Simulation summary

We ran DFT (PBE) on δ′-NbN (under biaxial strain of +2% in the (0001) plane, other dimensions fixed) and found that its frequency of the lowest Γ-point optical mode (negative values denote imaginary frequencies) is 146.8 cm^-1.
When MgRu₂ [Fd3̄m] is calculated with DFT (PBEsol), the frequency of the lowest Γ-point optical mode (negative values denote imaginary frequencies) is -90.32 cm^-1.